AuRbSe (Cmcm) by r2SCAN+rVV10 => κph,a (300 K, r2SCAN BTE) 1.52 W/m-K, BTE-calculated b-direction phonon thermal conductivity κph at 300 K in r2SCAN 0.46 W/m-K, c-axis lattice thermal conductivity at 300 K from the Boltzmann transport equation with r2SCAN 0.65 W/m-K, Λ50 at 300 K (phonon BTE, r2SCAN) 6.3 nm, directionally averaged lattice thermal conductivity κl at 300 K for a monoisotopic composition (Peierls–Boltzmann equation, r2SCAN) 0.88 W/m-K, four-phonon (4ph) share of scattering among the phonons responsible for heat transport at 300 K from the Peierls–Boltzmann equation in r2SCAN 23.2 %
zinc blende ZnS by r2SCAN meta-GGA => κph,a (300 K, r2SCAN BTE) 36.04 W/m-K, BTE-calculated b-direction phonon thermal conductivity κph at 300 K in r2SCAN 36.04 W/m-K, c-axis lattice thermal conductivity at 300 K from the Boltzmann transport equation with r2SCAN 36.04 W/m-K, Λ50 at 300 K (phonon BTE, r2SCAN) 291.9 nm, directionally averaged lattice thermal conductivity κl at 300 K for a monoisotopic composition (Peierls–Boltzmann equation, r2SCAN) 40.55 W/m-K, four-phonon (4ph) share of scattering among the phonons responsible for heat transport at 300 K from the Peierls–Boltzmann equation in r2SCAN 18.7 %; vs experiment: thermal conductivity 27 W/(m K) (cubic, single crystal, undoped), thermal conductivity 27.2 W/(m K) (298 K, multispectral-grade CVD)
GaScO₃ (P6₃cm) by r2SCAN meta-GGA => κph,a (300 K, r2SCAN BTE) 12.85 W/m-K, BTE-calculated b-direction phonon thermal conductivity κph at 300 K in r2SCAN 12.85 W/m-K, c-axis lattice thermal conductivity at 300 K from the Boltzmann transport equation with r2SCAN 13.40 W/m-K, Λ50 at 300 K (phonon BTE, r2SCAN) 58.4 nm, directionally averaged lattice thermal conductivity κl at 300 K for a monoisotopic composition (Peierls–Boltzmann equation, r2SCAN) 13.28 W/m-K, four-phonon (4ph) share of scattering among the phonons responsible for heat transport at 300 K from the Peierls–Boltzmann equation in r2SCAN 3.3 %
CuHf₃N (Cmcm) by r2SCAN meta-GGA (remark: without scattering by electrons; metallic, and in good metals electrons carry most of the heat; the lattice part leaves out scattering by electrons, so may be too high) => κph,a (300 K, r2SCAN BTE) 10.94 W/m-K, BTE-calculated b-direction phonon thermal conductivity κph at 300 K in r2SCAN 6.28 W/m-K, c-axis lattice thermal conductivity at 300 K from the Boltzmann transport equation with r2SCAN 11.44 W/m-K, directionally averaged lattice thermal conductivity κl at 300 K for a monoisotopic composition (Peierls–Boltzmann equation, r2SCAN) 9.75 W/m-K, κL along the highest-κ direction at 300 K (r2SCAN, BTE) 11.44 W/m-K
MgBa₂As₂ (Ibam) by r2SCAN+rVV10 => κph,a (300 K, r2SCAN BTE) 1.44 W/m-K, BTE-calculated b-direction phonon thermal conductivity κph at 300 K in r2SCAN 1.30 W/m-K, c-axis lattice thermal conductivity at 300 K from the Boltzmann transport equation with r2SCAN 2.06 W/m-K, Λ50 at 300 K (phonon BTE, r2SCAN) 21.0 nm, directionally averaged lattice thermal conductivity κl at 300 K for a monoisotopic composition (Peierls–Boltzmann equation, r2SCAN) 1.62 W/m-K, four-phonon (4ph) share of scattering among the phonons responsible for heat transport at 300 K from the Peierls–Boltzmann equation in r2SCAN 7.5 %
Sc4Zr3O12 (P-1) by r2SCAN meta-GGA => κph,a (300 K, r2SCAN BTE) 4.01 W/m-K, BTE-calculated b-direction phonon thermal conductivity κph at 300 K in r2SCAN 4.00 W/m-K, c-axis lattice thermal conductivity at 300 K from the Boltzmann transport equation with r2SCAN 3.75 W/m-K, Λ50 at 300 K (phonon BTE, r2SCAN) 27.4 nm, directionally averaged lattice thermal conductivity κl at 300 K for a monoisotopic composition (Peierls–Boltzmann equation, r2SCAN) 4.03 W/m-K, four-phonon (4ph) share of scattering among the phonons responsible for heat transport at 300 K from the Peierls–Boltzmann equation in r2SCAN 15.1 %
Mg₄Bi₂O₉ (P-3c1) by r2SCAN meta-GGA => κph,a (300 K, r2SCAN BTE) 7.49 W/m-K, BTE-calculated b-direction phonon thermal conductivity κph at 300 K in r2SCAN 7.49 W/m-K, c-axis lattice thermal conductivity at 300 K from the Boltzmann transport equation with r2SCAN 9.07 W/m-K, Λ50 at 300 K (phonon BTE, r2SCAN) 95.0 nm, directionally averaged lattice thermal conductivity κl at 300 K for a monoisotopic composition (Peierls–Boltzmann equation, r2SCAN) 8.09 W/m-K, four-phonon (4ph) share of scattering among the phonons responsible for heat transport at 300 K from the Peierls–Boltzmann equation in r2SCAN 2.8 %
Al₄Y₄O₁₁ (P1) by r2SCAN meta-GGA => κph,a (300 K, r2SCAN BTE) 9.28 W/m-K, BTE-calculated b-direction phonon thermal conductivity κph at 300 K in r2SCAN 7.57 W/m-K, c-axis lattice thermal conductivity at 300 K from the Boltzmann transport equation with r2SCAN 10.41 W/m-K, Λ50 at 300 K (phonon BTE, r2SCAN) 97.9 nm, directionally averaged lattice thermal conductivity κl at 300 K for a monoisotopic composition (Peierls–Boltzmann equation, r2SCAN) 9.09 W/m-K, four-phonon (4ph) share of scattering among the phonons responsible for heat transport at 300 K from the Peierls–Boltzmann equation in r2SCAN 2.9 %
AlGaSb₂ (P-4m2) by r2SCAN+rVV10 => κph,a (300 K, r2SCAN BTE) 43.34 W/m-K, BTE-calculated b-direction phonon thermal conductivity κph at 300 K in r2SCAN 43.34 W/m-K, c-axis lattice thermal conductivity at 300 K from the Boltzmann transport equation with r2SCAN 38.91 W/m-K, Λ50 at 300 K (phonon BTE, r2SCAN) 1089.8 nm, directionally averaged lattice thermal conductivity κl at 300 K for a monoisotopic composition (Peierls–Boltzmann equation, r2SCAN) 42.79 W/m-K, four-phonon (4ph) share of scattering among the phonons responsible for heat transport at 300 K from the Peierls–Boltzmann equation in r2SCAN 21.0 %
Al₄SiO₈ (C2/m) by r2SCAN+rVV10 => κph,a (300 K, r2SCAN BTE) 17.83 W/m-K, BTE-calculated b-direction phonon thermal conductivity κph at 300 K in r2SCAN 42.87 W/m-K, c-axis lattice thermal conductivity at 300 K from the Boltzmann transport equation with r2SCAN 23.79 W/m-K, Λ50 at 300 K (phonon BTE, r2SCAN) 50.4 nm, directionally averaged lattice thermal conductivity κl at 300 K for a monoisotopic composition (Peierls–Boltzmann equation, r2SCAN) 28.96 W/m-K, four-phonon (4ph) share of scattering among the phonons responsible for heat transport at 300 K from the Peierls–Boltzmann equation in r2SCAN 3.4 %
Bi2Si3O9 (P63/m) by r2SCAN meta-GGA => κph,a (300 K, r2SCAN BTE) 2.79 W/m-K, BTE-calculated b-direction phonon thermal conductivity κph at 300 K in r2SCAN 2.79 W/m-K, c-axis lattice thermal conductivity at 300 K from the Boltzmann transport equation with r2SCAN 2.49 W/m-K, Λ50 at 300 K (phonon BTE, r2SCAN) 51.6 nm, directionally averaged lattice thermal conductivity κl at 300 K for a monoisotopic composition (Peierls–Boltzmann equation, r2SCAN) 2.70 W/m-K, four-phonon (4ph) share of scattering among the phonons responsible for heat transport at 300 K from the Peierls–Boltzmann equation in r2SCAN 13.0 %
zinc-blende BeS (F-43m) by r2SCAN meta-GGA => κph,a (300 K, r2SCAN BTE) 150.09 W/m-K, BTE-calculated b-direction phonon thermal conductivity κph at 300 K in r2SCAN 150.09 W/m-K, c-axis lattice thermal conductivity at 300 K from the Boltzmann transport equation with r2SCAN 150.09 W/m-K, Λ50 at 300 K (phonon BTE, r2SCAN) 154.1 nm, directionally averaged lattice thermal conductivity κl at 300 K for a monoisotopic composition (Peierls–Boltzmann equation, r2SCAN) 162.73 W/m-K, four-phonon (4ph) share of scattering among the phonons responsible for heat transport at 300 K from the Peierls–Boltzmann equation in r2SCAN 5.0 %
AlInZn₃O₆ (R3m) by r2SCAN meta-GGA => κph,a (300 K, r2SCAN BTE) 30.88 W/m-K, BTE-calculated b-direction phonon thermal conductivity κph at 300 K in r2SCAN 30.88 W/m-K, c-axis lattice thermal conductivity at 300 K from the Boltzmann transport equation with r2SCAN 15.18 W/m-K, Λ50 at 300 K (phonon BTE, r2SCAN) 131.3 nm, directionally averaged lattice thermal conductivity κl at 300 K for a monoisotopic composition (Peierls–Boltzmann equation, r2SCAN) 26.85 W/m-K, four-phonon (4ph) share of scattering among the phonons responsible for heat transport at 300 K from the Peierls–Boltzmann equation in r2SCAN 6.3 %
GaGeO₃ (P-31m) by r2SCAN meta-GGA => κph,a (300 K, r2SCAN BTE) 30.06 W/m-K, BTE-calculated b-direction phonon thermal conductivity κph at 300 K in r2SCAN 30.06 W/m-K, c-axis lattice thermal conductivity at 300 K from the Boltzmann transport equation with r2SCAN 20.11 W/m-K, Λ50 at 300 K (phonon BTE, r2SCAN) 184.7 nm, directionally averaged lattice thermal conductivity κl at 300 K for a monoisotopic composition (Peierls–Boltzmann equation, r2SCAN) 27.28 W/m-K, four-phonon (4ph) share of scattering among the phonons responsible for heat transport at 300 K from the Peierls–Boltzmann equation in r2SCAN 3.0 %
TlBSe₃ (Cc) by r2SCAN+rVV10 => κph,a (300 K, r2SCAN BTE) 0.33 W/m-K, BTE-calculated b-direction phonon thermal conductivity κph at 300 K in r2SCAN 0.21 W/m-K, c-axis lattice thermal conductivity at 300 K from the Boltzmann transport equation with r2SCAN 0.67 W/m-K, Λ50 at 300 K (phonon BTE, r2SCAN) 2.3 nm, directionally averaged lattice thermal conductivity κl at 300 K for a monoisotopic composition (Peierls–Boltzmann equation, r2SCAN) 0.40 W/m-K, four-phonon (4ph) share of scattering among the phonons responsible for heat transport at 300 K from the Peierls–Boltzmann equation in r2SCAN 25.9 %
CdGaPS (R3m) by r2SCAN meta-GGA => κph,a (300 K, r2SCAN BTE) 20.64 W/m-K, BTE-calculated b-direction phonon thermal conductivity κph at 300 K in r2SCAN 20.64 W/m-K, c-axis lattice thermal conductivity at 300 K from the Boltzmann transport equation with r2SCAN 15.91 W/m-K, Λ50 at 300 K (phonon BTE, r2SCAN) 124.7 nm, directionally averaged lattice thermal conductivity κl at 300 K for a monoisotopic composition (Peierls–Boltzmann equation, r2SCAN) 20.10 W/m-K, four-phonon (4ph) share of scattering among the phonons responsible for heat transport at 300 K from the Peierls–Boltzmann equation in r2SCAN 16.0 %
Cd₄Te₂SeS (I-42m) by r2SCAN+rVV10 => κph,a (300 K, r2SCAN BTE) 3.49 W/m-K, BTE-calculated b-direction phonon thermal conductivity κph at 300 K in r2SCAN 3.49 W/m-K, c-axis lattice thermal conductivity at 300 K from the Boltzmann transport equation with r2SCAN 2.93 W/m-K, Λ50 at 300 K (phonon BTE, r2SCAN) 94.1 nm, directionally averaged lattice thermal conductivity κl at 300 K for a monoisotopic composition (Peierls–Boltzmann equation, r2SCAN) 3.33 W/m-K, four-phonon (4ph) share of scattering among the phonons responsible for heat transport at 300 K from the Peierls–Boltzmann equation in r2SCAN 28.7 %
ZnLa₂BaO₅ (I4/mcm) by r2SCAN meta-GGA => κph,a (300 K, r2SCAN BTE) 2.39 W/m-K, BTE-calculated b-direction phonon thermal conductivity κph at 300 K in r2SCAN 2.39 W/m-K, c-axis lattice thermal conductivity at 300 K from the Boltzmann transport equation with r2SCAN 2.80 W/m-K, Λ50 at 300 K (phonon BTE, r2SCAN) 15.2 nm, directionally averaged lattice thermal conductivity κl at 300 K for a monoisotopic composition (Peierls–Boltzmann equation, r2SCAN) 2.53 W/m-K, four-phonon (4ph) share of scattering among the phonons responsible for heat transport at 300 K from the Peierls–Boltzmann equation in r2SCAN 10.3 %
AgCuHgGeTe4 (I-4) by r2SCAN meta-GGA (remark: without scattering by electrons) => κph,a (300 K, r2SCAN BTE) 1.42 W/m-K, BTE-calculated b-direction phonon thermal conductivity κph at 300 K in r2SCAN 1.42 W/m-K, c-axis lattice thermal conductivity at 300 K from the Boltzmann transport equation with r2SCAN 1.41 W/m-K, directionally averaged lattice thermal conductivity κl at 300 K for a monoisotopic composition (Peierls–Boltzmann equation, r2SCAN) 1.42 W/m-K, κL along the highest-κ direction at 300 K (r2SCAN, BTE) 1.42 W/m-K
Pr3ScO6 (R-3) by r2SCAN meta-GGA => κph,a (300 K, r2SCAN BTE) 7.79 W/m-K, BTE-calculated b-direction phonon thermal conductivity κph at 300 K in r2SCAN 7.79 W/m-K, c-axis lattice thermal conductivity at 300 K from the Boltzmann transport equation with r2SCAN 6.79 W/m-K, Λ50 at 300 K (phonon BTE, r2SCAN) 91.8 nm, directionally averaged lattice thermal conductivity κl at 300 K for a monoisotopic composition (Peierls–Boltzmann equation, r2SCAN) 7.45 W/m-K, four-phonon (4ph) share of scattering among the phonons responsible for heat transport at 300 K from the Peierls–Boltzmann equation in r2SCAN 2.6 %
Al₃ScN₄ (Cm) by r2SCAN meta-GGA => κph,a (300 K, r2SCAN BTE) 77.49 W/m-K, BTE-calculated b-direction phonon thermal conductivity κph at 300 K in r2SCAN 108.78 W/m-K, c-axis lattice thermal conductivity at 300 K from the Boltzmann transport equation with r2SCAN 74.80 W/m-K, Λ50 at 300 K (phonon BTE, r2SCAN) 134.6 nm, directionally averaged lattice thermal conductivity κl at 300 K for a monoisotopic composition (Peierls–Boltzmann equation, r2SCAN) 86.44 W/m-K, four-phonon (4ph) share of scattering among the phonons responsible for heat transport at 300 K from the Peierls–Boltzmann equation in r2SCAN 2.0 %
Sn2MoO6 (P42/mnm) by r2SCAN meta-GGA (remark: without scattering by spins) => κph,a (300 K, r2SCAN BTE) 16.63 W/m-K, BTE-calculated b-direction phonon thermal conductivity κph at 300 K in r2SCAN 16.63 W/m-K, c-axis lattice thermal conductivity at 300 K from the Boltzmann transport equation with r2SCAN 15.15 W/m-K, directionally averaged lattice thermal conductivity κl at 300 K for a monoisotopic composition (Peierls–Boltzmann equation, r2SCAN) 16.64 W/m-K, κL along the highest-κ direction at 300 K (r2SCAN, BTE) 16.63 W/m-K
Mo₃La₂O₁₂ (C2/c) by r2SCAN meta-GGA => κph,a (300 K, r2SCAN BTE) 1.67 W/m-K, BTE-calculated b-direction phonon thermal conductivity κph at 300 K in r2SCAN 1.34 W/m-K, c-axis lattice thermal conductivity at 300 K from the Boltzmann transport equation with r2SCAN 1.26 W/m-K, Λ50 at 300 K (phonon BTE, r2SCAN) 9.8 nm, directionally averaged lattice thermal conductivity κl at 300 K for a monoisotopic composition (Peierls–Boltzmann equation, r2SCAN) 1.43 W/m-K, four-phonon (4ph) share of scattering among the phonons responsible for heat transport at 300 K from the Peierls–Boltzmann equation in r2SCAN 14.6 %
K₂TeSe₃ (P2₁/c) by r2SCAN+rVV10 => κph,a (300 K, r2SCAN BTE) 0.37 W/m-K, BTE-calculated b-direction phonon thermal conductivity κph at 300 K in r2SCAN 0.83 W/m-K, c-axis lattice thermal conductivity at 300 K from the Boltzmann transport equation with r2SCAN 0.56 W/m-K, Λ50 at 300 K (phonon BTE, r2SCAN) 4.4 nm, directionally averaged lattice thermal conductivity κl at 300 K for a monoisotopic composition (Peierls–Boltzmann equation, r2SCAN) 0.59 W/m-K, four-phonon (4ph) share of scattering among the phonons responsible for heat transport at 300 K from the Peierls–Boltzmann equation in r2SCAN 17.0 %